wurtz-kesterite Li2ZnSnS4, Au substituting for Zn (Au_Zn), 25% Au-doped | DFT-PBEsol | net μ_spin per cell: 1 μB | maximum site-projected spin moment: 0.249 μB
SrBiNO5 (P1), Sn substituting for Bi, 1 in 4 | DFT (r2SCAN) | net μ_spin per cell: 1 μB | maximum site-projected spin moment: 0.137 μB
Br1 C1 Cl1 N2 Sr2 (Cm), S substituting for Cl (S_Cl), on 1 of 6 sublattice sites | DFT (LDA) | net μ_spin per cell: 0.999 μB | maximum site-projected spin moment: 0.419 μB
K1 Na2 P1 (Pmmn), neutral interstitial F (F_i), 32-atom supercell | DFT-PBEsol (remark: doubtful) | net μ_spin per cell: 0.216 μB | maximum site-projected spin moment: 0.054 μB
Ni1 O1 (R-3m), Si substituting for Ni (Si_Ni), on 1 of 14 sublattice sites | DFT (r2SCAN) (remark: doubtful) | net μ_spin per cell: 0.158 μB | maximum site-projected spin moment: 1.590 μB
Cl6 In1 Rb2 Sc1 (R-3), neutral Cl vacancy (V_Cl), 30-atom supercell | DFT (LDA) | net μ_spin per cell: 1 μB | maximum site-projected spin moment: 0.509 μB
L10 NiFe (P4/mmm), Pb substituting for Ni, 1 in 16 | r2SCAN+rVV10 (remark: doubtful) | net μ_spin per cell: 55.26 μB
In2 O5 Si1 (P-1), neutral Si vacancy (V_Si) (site 1 of 2), 32-atom supercell | DFT-PBEsol | net μ_spin per cell: 4 μB | maximum site-projected spin moment: 0.966 μB
Ni1 O4 Te1 (P-1), neutral native O interstitial (O_i), 36-atom supercell | mBJ | net μ_spin per cell: 0.000 μB | maximum site-projected spin moment: 1.807 μB
Cl6 K1 Na2 Sb1 (R3), Sr substituting for Na (Sr_Na) (site 1 of 2), on 1 of 8 sublattice sites | LMBJ | net μ_spin per cell: 1 μB | maximum site-projected spin moment: 0.142 μB
Cu3 Nb2 O8 (P-1), Mo substituting for Nb (Mo_Nb), on 1 of 4 sublattice sites | SOGGA11 (remark: not the ground state; doubtful: the moment doesn't fit the electron count, so bands are partly filled on this k-mesh) | net μ_spin per cell: 4.011 μB | maximum site-projected spin moment: 0.575 μB
F6 Ge1 K2 Mn1 (R-3), Al substituting for Ge (Al_Ge), on 1 of 4 sublattice sites | DFT-PBEsol (remark: doubtful) | net μ_spin per cell: 19 μB